elementary step CCH2OH* + * → CCHOH* + H* on Ir(111) by optB88-vdW//rev-vdW-DF2 (remark: the same calculation in rev-vdW-DF2 missed its lab check) => intrinsic activation energy of the surface step, from the adsorbed reactant 0.58 eV
dissociation of adsorbed Rh(cyclo[CCHCHCHCH])(C2H4)2 into Rh(C2H4)2* and cyclo[CCHCHCHCH]* on Rh(111) by rev-vdW-DF2 (remark: this method missed its lab check; the saddle has no imaginary mode on a rigid slab; the top lies below the separated reactants or products) => intrinsic activation energy of the surface step, from the adsorbed reactant 0.52 eV